First-principles data

PET-OMat-S (machine-learned potential) predicts that CrCoAs (space group P4/nmm, No. 129) (+4.5% (001) biaxial strain) has an energy relative to the unstrained cell of 22.99 meV/atom and a mean in-plane stress, positive in tension of 6.516 GPa.

DFT-PBEsol gives ordered ZnS0.4Te0.6 (space group R3m, No. 160) (uniaxial strain ε = -0.75% along [1-100]) an energy relative to the unstrained cell of 0.306 meV/atom and a uniaxial stress, positive in tension of -0.541 GPa.

SevenNet-l3i5+D3(BJ) (machine-learned potential) predicts that a sheet of SnPtS4 (+2.4% biaxial strain in its plane) has an energy relative to the unstrained cell of 10.59 meV/atom and a mean in-plane stress, positive in tension of 1.827 N/m.

CHGNet 0.3.0 (machine-learned potential) gives Pb2HfRuO6 (space group I4/m, No. 87) (-1.2% (110) biaxial strain) an energy relative to the unstrained cell of 2.679 meV/atom and a mean in-plane stress, positive in tension of -2.961 GPa.

DFT-PBE gives yttrium orthoscandate (space group P63/mmc, No. 194) (-1.5% (0001) biaxial strain) an energy relative to the unstrained cell of 5.955 meV/atom and a mean in-plane stress, positive in tension of -4.549 GPa.

DFT (LDA) predicts that NbMoSe3S (space group P3m1, No. 156) (+1.5% (0001) biaxial strain) (remark: doubtful: it includes the strain energy of another functional's geometry) has an energy relative to the unstrained cell of 14.09 meV/atom.

PET-OMat-S (machine-learned potential) gives ordered Sc0.5In0.5N (space group R-3m, No. 166) (-2.4% (0001) biaxial strain) an energy relative to the unstrained cell of 18.23 meV/atom and a mean in-plane stress, positive in tension of -10.27 GPa.

EAM (force field) predicts that Co3Ni4Cu (space group P4mm, No. 99) (uniaxial strain ε = +1% along [100]) has an energy relative to the unstrained cell of 0.664 meV/atom and a uniaxial stress, positive in tension of 1.883 GPa.

DFT-PBEsol predicts that manganese diselenide (space group Pa-3, No. 205) (+3% (001) biaxial strain) (remark: not the ground state; doubtful) has an energy relative to the unstrained cell of 26.92 meV/atom.

MACE-MPA-0 (machine-learned potential) gives CoNi3GeSi3 (space group Pm, No. 6) (+3% (010) biaxial strain) an energy relative to the unstrained cell of 7.885 meV/atom and a mean in-plane stress, positive in tension of 3.481 GPa.

MACE-MPA-0 (machine-learned potential) predicts that HfZrTi2Nb2N6 (space group P3m1, No. 156) (+1.2% (0001) biaxial strain) has an energy relative to the unstrained cell of 3.410 meV/atom and a mean in-plane stress, positive in tension of 4.213 GPa.

DFT-PBE gives yttrium(III) oxide (space group R-3c, No. 167) (biaxially strained by -2.4% in the (11-20) plane, cell otherwise fixed) an energy relative to the unstrained cell of 17.37 meV/atom and a mean in-plane stress, positive in tension of -7.907 GPa.